Calculated properties

a collision-limit estimate on CCSD(T)//PBE0-D3(BJ) gives the gas-phase reaction [La(NCO)3]2 → 2 La(NCO)3 (remark: not checked against measurements; the dimer is a loose pair) an upper-limit estimate of log10(k∞ / s⁻¹) at T = 200 °C of -13.5, an upper-limit estimate of log10(k∞ / s⁻¹) at T = 300 °C of -7.6 and an upper-limit estimate of log10(k∞ / s⁻¹) at T = 400 °C of -3.4.
RPBE//rev-vdW-DF2 gives the reaction Ru(acac)2(CO)2* + H* → Ru(acac)(CO)2* + Hacac* on Ru(0001) precovered with 5.0 H per nm² (1.59 nm² cell, Hacac: acetylacetone (enol), acac: acetylacetonate) (remark: the search may have missed a lower arrangement of the layer; only an estimate, as no saddle converged) a transition-state energy relative to the separately adsorbed reactants of 1.25 eV.
B2GP-PLYP-D3(BJ)//ωB97X-D3(BJ) predicts that gaseous HfBr(NMe2)2 (name: bromobis(dimethylamido)hafnium) (remark: not checked against measurements) has a vertical ionisation energy (VIE) of 6.05 eV, an adiabatic ionization energy of 5.88 eV, a vertical electron affinity EA_v of 0.45 eV, an adiabatic EA of 0.51 eV and a VDE (anion) of 0.66 eV.
RPBE gives an O₂Si-back-bonded Si dangling bond near the SiO₂/Si(111) interface (1.4 Å into the amorphous SiO2 from interface 1, total charge 0, reaction: Si• + NH3 → Si-NH2 + H) (remark: one path at one site in one model; the released atom ends up bonded, not free; an end point may not be fully relaxed; not checked against measurements) an energy change from the isolated neutral dangling bond and gaseous NH₃ to the initial state of 0.70 eV.
r²SCAN+rVV10 predicts that the reaction Si-H + CH3OH → Si-OCH3 + H2 of one molecule with one Si-H bond in hydrogenated silicon nitride glass (SiN:H, H atomic fraction 20%) represented by Si₄₄N₆₂H₂₆ (cleavage of one typical 1.48 Å bond between the attacked Si (bonded to 1 H, 3 N) and H (bonded to 1 Si)) (remark: this method missed its lab check on reaction energies; the glass is a bond-switching model) has an overall reaction energy from the separated molecule and glass to the reacted glass and gaseous by-product (negative if exothermic) of -0.64 eV.
r2SCAN predicts that the Ir monovacancy on the Si termination of MnP-type IrSi(011) (non-reconstructed surface, lowest-γ termination) (remark: not checked against measurements; the perfect crystal would probably distort at 0 K; a lower path may exist; the crystal distorts easily, so it may depend on the cell) has a Vineyard pre-exponential factor of the jump rate along [100] of 470 THz and a magnitude of the imaginary frequency at the saddle point, along [100] of 1.3 THz.
r²SCAN+rVV10 gives AlMe2Cl adsorbed on bare 4H-SiC(11-20) (0.93 intact molecules per nm²) a d_min(Cl_ads-Si_surf) of 2.31 Å, a d_min(C_ads-Si_surf) of 1.95 Å, a d_min(Al_ads-C_surf) of 1.93 Å, a largest Δd(Al-C) on adsorption of 0.322 Å, a largest Δd(Al-Cl) on adsorption of 0.120 Å and a largest Δd(C-H) on adsorption of 0.011 Å.
rev-vdW-DF2 gives the band of the Hf-O stretch of O bonded to two Al and Hf (mixed with the skeletal bend at Al bonded to six O; Al-O stretch of O bonded to two Al and Hf; one mode per cell) at the reacting site after the step O-H* + HfI4 → O-HfI3* + HI on hydroxyl-terminated α-Al₂O₃(0001) (15.3 μ-OH/nm²) (1.4 nm² supercell) (remark: not checked against measurements; the product may have lower forms) an IR band intensity per simulation cell (electric field along the surface normal) of 120 km/mol.
r²SCAN-D4//PBE0-D3(BJ) predicts that the gas-phase reaction W(OEt)6 → WH(OEt)5 + MeCHO (remark: not checked against measurements) has a one-step enthalpy of the transition state relative to the reactants at 298 K of 211.5 kJ mol⁻¹.
r2SCAN gives an O atom (bonded to 2 Ga; 3.86 Å from the defect) at an O vacancy holding one H (charge -1; as H on metal; the missing O was bonded to 2 Ga and 1 Zn; nearest metals Ga at 1.8 Å, Zn at 2.0 Å, Ga at 2.4 Å, Zn at 2.5 Å and Zn at 3.1 Å) in a-InGaZnO (In:Ga:Zn = 1:3:6) (remark: such values missed their lab check; a learned potential made the glass; it may ionize in a larger cell; metals trap two of the electrons, and in HSE06 such forms are almost never as stable as charge +1; the sign means little, as η is near 1) a ¹⁷O C_Q of -5.11 MHz and an asymmetry parameter η of the electric field gradient tensor of 0.94.
PBE0-D3(BJ)//ωB97X-D3(BJ) predicts that the product complex of the gas-phase reaction MoCl5 + Si(OH)(NH2)3 → Mo(OSi(NH2)3)Cl4 + HCl (doublet; second reactant: a molecular model of a silanol on nitride; surface modeled: silicon nitride) (remark: not checked against measurements) has a ΔH(298 K) relative to separated reactants of -113.7 kJ mol⁻¹.
rev-vdW-DF2 gives the reaction CH3C(O)CHCHCHCH* → CH3C(O)CHCHCHC* + H* on Rh(211) (remark: this method missed its lab check) an ETS − EIS, with the adsorbed reactant as initial state of 0.25 eV.
a collision-limit estimate on PBE0-D3(BJ) predicts that the gas-phase reaction NbCl5(NH3) → NbCl5 + NH3 (remark: not checked against measurements) has an upper-limit estimate of log10(k∞ / s⁻¹) at T = 200 °C of 4.5, an upper-limit estimate of log10(k∞ / s⁻¹) at T = 300 °C of 6.5 and an upper-limit estimate of log10(k∞ / s⁻¹) at T = 400 °C of 7.8.
ωB97M-V//ωB97X-D3(BJ) predicts that the gas-phase dissociative electron attachment e⁻ + TiCl2(NMe2) → TiCl(NMe2) + Cl⁻ (remark: not checked against measurements) has a thermochemical threshold at 0 K of 1.28 eV.
r²SCAN+rVV10 predicts that P42/nmc tetragonal Hf₀.₅Zr₀.₅O₂, Y on 12.5% of cation sites, compensating O vacancies on 3.12% of O sites (+2% biaxial strain relative to the polar phase's (001) plane, lowest-energy orientation for this phase, one Hf₁₄Zr₁₄Y₄O₆₂ SQS cell) (remark: the tetragonal cell is distorted, and is tetragonal only on average) has a calculated density of 7.557 g/cc and an effective IR-active phonon frequency of 247 cm⁻¹.
r²SCAN-D4//rev-vdW-DF2 predicts that TiBr₄(s) (molecular crystal, space group Pa-3, 8 formula units per primitive cell) (remark: the same calculation in rev-vdW-DF2 missed its lab check on differences between like compounds; melting and decomposition are ignored) has a decadic logarithm of the saturation pressure p_sat in Pa at -50 °C of 1.6, a decadic logarithm of the saturation pressure p_sat in Pa at 0 °C of 3.8, a decadic logarithm of the saturation pressure p_sat in Pa at 25 °C of 4.6, a decadic logarithm of the saturation pressure p_sat in Pa at 50 °C of 5.3 and a temperature for a sublimation pressure of 1 Torr of 233 K.